First-principles data

1. AgZnInTe3 in Cm, Sn on In's site: DFT-HSE06 (1+/0) level relative to the valence band maximum 0.76 eV, (1+/0) level's depth below the conduction band minimum 0.26 eV, (0/1-) level relative to the valence band maximum 0.96 eV, (0/1-) level's depth below the conduction band minimum 0.06 eV
2. Lu0.625Bi0.375VO4 in I41/amd, random alloy: DFT-r2SCAN mean Lu–O NN distance 2.34 Å, mean Bi–O NN distance 2.42 Å
3. orthorhombic CsAsSe2 in No. 61, As on the Se site (As_Se), 8c site (0.02, 0.63, 0.72): r²SCAN+rVV10 with HSE06 band edges free-to-bound emission linewidth at 300 K (electron capture in charge state 0) 0.31 eV
4. high-BaSi2O5, Cl dopant on an O site (Cl_O), frac. coords [0.23, 0.01, 0.91], Wyckoff symbol 8f: DD-RSH-CAM (1+/1-) level relative to the valence band maximum 6.59 eV, (1+/1-) level's depth below the conduction band minimum 2.54 eV